Computed values

Calculations on ZrNb$_2$WN$_4$(11$\bar{2}$0) surface in #156 (5.9 Å film) with hybrid DFT (HSE06) yield a calculated band gap of 0.00 eV.
Calculations on the (010) surface of Sc3RhCo2Ge3 in Amm2 (16.6 Å film) with HISS yield a calculated band gap of 0.00 eV.
With WC, we obtain for K2PdSe2 in Cmc21 a calculated band gap of 0.91 eV.
Calculations on Li$_2$MgTiO$_4$(100) surface in #119 (8.1 Å film) with WC yield a calculated band gap of 3.23 eV.
With MS1, we obtain for BaFeRhP2 in I-4m2 a calculated band gap of 0.00 eV.
With HSEsol, we obtain for CsICl$_6$(11$\bar{2}$0) surface in #166 (10.0 Å film) a calculated band gap of 3.09 eV.
With DFT (r2SCAN), we obtain for Ti$_4$Mo in #11 a calculated band gap of 0.00 eV.
Calculations on LaRhNiAl$_2$ in #129 with HSEsol yield a calculated band gap of 0.00 eV.
Calculations on Nb$_5$Fe in #12 with HSE12s yield a calculated band gap of 0.00 eV.
With DFT (r2SCAN), we obtain for Pd$_8$AuIn$_2$(110) surface in #12 (7.7 Å film) a calculated band gap of 0.00 eV.
Calculations on BaAgZn$_2$(11$\bar{2}$0) surface in #166 (6.7 Å film) with hybrid DFT (HSE06) yield a calculated band gap of 0.00 eV.
Calculations on WFePt$_2$ in #123 with HSEsol yield a calculated band gap of 0.00 eV.